DFT results

Within DFT (PBEsol), the (11-20) surface plane of Al1 N2 Sc1 (space group P3m1) (10.0 Å film) is found to have a surface energy σ of 1.55 J m-2.
The (110) surface plane of Mo2 N2 Sb1 Ta1 (space group P4mm) (4.4 Å film) was studied in DFT (PBEsol), where its surface energy σ equals 1.06 J m-2.
The (010) surface plane of S1 Sn1 (space group Pnma) (6.0 Å film) was studied in DFT (PBEsol), where its surface energy σ equals 0.49 J m-2.
The (101) surface of L10 NiFe (space group P4/mmm) (8.2 Å film) was studied in SevenNet-0 (machine-learned potential), where its surface energy σ equals 1.74 J m-2.